Computed values

r²SCAN+rVV10 shifted to the HSE06 gap predicts that PuCuRbS$_{3}$ (Cmcm) has a n$_{a}$(589 nm) of 3.46, a refractive index at 589 nm for light polarized along b of 2.38 and a n (E ∥ c, λ = 589 nm) of 3.68. r²SCAN shifted to the HSE06 gap predicts that W$_{2}$Ba$_{4}$LiN$_{7}$ (P2/c) has a refractive index at 589 nm at 9° to the c axis of 2.45, a refractive index at 589 nm for light polarized along b of 2.51 and a refractive index at 589 nm for light polarized almost perpendicular to the bc plane of 2.53. r²SCAN shifted to the HSE06 gap predicts that CsKF3 (P21/m) has a refractive index at 589 nm for light polarized along b of 1.43, a refractive index n at 47° from [100] (λ = 589 nm) of 1.45 and a refractive index at 589 nm at 38° to the c axis of 1.82. r²SCAN shifted to the HSE06 gap + spin-orbit coupling gives URbO$_{3}$F (P2$_{1}$/m) a refractive index at 589 nm at 58° to the c axis of 1.90, a refractive index at 589 nm for light polarized along b of 1.92 and a refractive index n at 21° from [100] (λ = 589 nm) of 1.95. r²SCAN shifted to the HSE06 gap predicts that AgAs2O6 (C2/m) has a refractive index at 589 nm for light polarized along b of 2.93, a refractive index n at 37° from [100] (λ = 589 nm) of 3.22 and a refractive index at 589 nm at 43° to the c axis of 5.41. r²SCAN+rVV10 shifted to the HSE06 gap gives Ba5Ga2Se8 (Cmce) a n$_{a}$(589 nm) of 2.56, a refractive index at 589 nm for light polarized along b of 2.50 and a n (E ∥ c, λ = 589 nm) of 2.53. r²SCAN shifted to the HSE06 gap predicts that orthorhombic Fe$_{2}$CuS$_{3}$ has a n$_{a}$(589 nm) of 3.95, a refractive index at 589 nm for light polarized along b of 4.33 and a n (E ∥ c, λ = 589 nm) of 4.54. r²SCAN+rVV10 shifted to the HSE06 gap predicts that C$_{12}$H$_{14}$Cl$_{2}$N$_{2}$OSZn (P$\bar{1}$) has a refractive index n at 31° from [100] (λ = 589 nm) of 1.61, a refractive index at 589 nm at 31° to the c axis of 1.86 and an index of refraction at 589 nm along a principal axis tilted 45° from b of 2.00. r²SCAN shifted to the HSE06 gap predicts that Y$_{4}$O$_{4}$S$_{3}$ (Amm2) has a n$_{a}$(589 nm) of 2.78, a refractive index at 589 nm for light polarized along b of 2.25 and a n (E ∥ c, λ = 589 nm) of 2.15. r²SCAN+rVV10 shifted to the HSE06 gap gives AmFr$_{2}$Br$_{4}$ (I4/mmm) a RI at 589 nm (polarization ⊥ c) of 2.02 and a n (E ∥ c, λ = 589 nm) of 1.81. r²SCAN shifted to the HSE06 gap gives BiInTa2O8 (P-1) an index of refraction at 589 nm along a principal axis tilted 15° from b of 2.25, a refractive index at 589 nm at 25° to the c axis of 2.28 and a refractive index at 589 nm for light polarized almost perpendicular to the bc plane of 2.33. r²SCAN shifted to the HSE06 gap predicts that Gd$_{2}$OS$_{2}$ (P2$_{1}$/c) has a refractive index n at 43° from [100] (λ = 589 nm) of 2.46, a refractive index at 589 nm for light polarized along b of 2.53 and a refractive index at 589 nm at 34° to the c axis of 2.54. r²SCAN shifted to the HSE06 gap predicts that Ba$_{3}$BO$_{7}$P (P6$_{3}$mc) has a RI at 589 nm (polarization ⊥ c) of 1.73 and a n (E ∥ c, λ = 589 nm) of 1.72. r²SCAN shifted to the HSE06 gap predicts that NaUO2(BO3) (Pbcm) has a n$_{a}$(589 nm) of 1.84, a refractive index at 589 nm for light polarized along b of 1.89 and a n (E ∥ c, λ = 589 nm) of 1.87. r²SCAN shifted to the HSE06 gap gives OsPtSrO$_{6}$ (P312) a RI at 589 nm (polarization ⊥ c) of 2.70 and a n (E ∥ c, λ = 589 nm) of 2.07. r²SCAN shifted to the HSE06 gap gives TcRb$_{3}$O$_{3}$ (Cmcm) a n$_{a}$(589 nm) of 1.87, a refractive index at 589 nm for light polarized along b of 1.85 and a n (E ∥ c, λ = 589 nm) of 1.97. r²SCAN shifted to the HSE06 gap gives UCuBa$_{2}$O$_{6}$ (I4/mmm) a RI at 589 nm (polarization ⊥ c) of 2.24 and a n (E ∥ c, λ = 589 nm) of 2.12. r²SCAN+U shifted to the HSE06 gap gives MnO$_{2}$ (P4$_{2}$/m) a RI at 589 nm (polarization ⊥ c) of 2.29 and a n (E ∥ c, λ = 589 nm) of 2.49. Experimentally, MnO2 (phase not stated) has a refractive index of 2.25 (at 589 nm). r²SCAN+rVV10 shifted to the HSE06 gap predicts that C$_{12}$H$_{12}$CoO$_{6}$ (P2$_{1}$/c) has a refractive index at 589 nm at 26° to the c axis of 1.57, a refractive index at 589 nm for light polarized along b of 1.89 and a refractive index n at 23° from [100] (λ = 589 nm) of 2.32. r²SCAN+U shifted to the HSE06 gap predicts that SnNiBi$_{2}$O$_{6}$ (P2$_{1}$/c) has a refractive index at 589 nm for light polarized along b of 2.43, a refractive index at 589 nm at 7° to the c axis of 2.46 and a refractive index at 589 nm for light polarized almost perpendicular to the bc plane of 2.47. r²SCAN shifted to the HSE06 gap gives CuCaRbF$_{6}$ (Imma) a n$_{a}$(589 nm) of 1.60, a refractive index at 589 nm for light polarized along b of 1.63 and a n (E ∥ c, λ = 589 nm) of 1.63. r²SCAN shifted to the HSE06 gap + spin-orbit coupling gives Bi2ScO4I (P4/mmm) a RI at 589 nm (polarization ⊥ c) of 2.79 and a n (E ∥ c, λ = 589 nm) of 2.70. r²SCAN+rVV10 shifted to the HSE06 gap predicts that SbPoCl (P3m1) has a RI at 589 nm (polarization ⊥ c) of 4.80 and a n (E ∥ c, λ = 589 nm) of 3.67. r²SCAN+U+rVV10 shifted to the HSE06 gap gives AgFeCl3 (C2/m) a refractive index at 589 nm at 34° to the c axis of 1.99, a refractive index at 589 nm for light polarized along b of 2.04 and a refractive index n at 41° from [100] (λ = 589 nm) of 2.12. r²SCAN shifted to the HSE06 gap gives KPrSe$_{2}$O$_{8}$ (P2$_{1}$/c) a refractive index at 589 nm for light polarized along b of 1.72, a refractive index n at 33° from [100] (λ = 589 nm) of 1.74 and a refractive index at 589 nm at 34° to the c axis of 1.78. r²SCAN shifted to the HSE06 gap predicts that Cs2RbHgF5 (Immm) has a n$_{a}$(589 nm) of 1.57, a refractive index at 589 nm for light polarized along b of 1.55 and a n (E ∥ c, λ = 589 nm) of 1.56. r²SCAN shifted to the HSE06 gap gives RuCaF$_{6}$ (R$\bar{3}$) a RI at 589 nm (polarization ⊥ c) of 1.59 and a n (E ∥ c, λ = 589 nm) of 1.61. r²SCAN+rVV10 shifted to the HSE06 gap gives BiAgY$_{4}$S$_{8}$ (R3m) a RI at 589 nm (polarization ⊥ c) of 2.65 and a n (E ∥ c, λ = 589 nm) of 2.68. r²SCAN+rVV10 shifted to the HSE06 gap gives CaSn2S5 (Pmmn) a n$_{a}$(589 nm) of 2.43, a refractive index at 589 nm for light polarized along b of 2.50 and a n (E ∥ c, λ = 589 nm) of 2.56. r²SCAN shifted to the HSE06 gap predicts that Mg$_{3}$SrSiN$_{4}$ (I4$_{1}$/a) has a RI at 589 nm (polarization ⊥ c) of 2.19 and a n (E ∥ c, λ = 589 nm) of 2.12. r²SCAN shifted to the HSE06 gap predicts that PbKCs$_{2}$F$_{8}$ (P2/m) has a n$_{a}$(589 nm) of 1.45, a refractive index at 589 nm for light polarized along b of 1.47 and a refractive index at 589 nm normal to the ab plane of 1.58. r²SCAN shifted to the HSE06 gap predicts that SnRb$_{2}$O$_{3}$ (Cmcm) has a n$_{a}$(589 nm) of 1.76, a refractive index at 589 nm for light polarized along b of 1.76 and a n (E ∥ c, λ = 589 nm) of 1.78.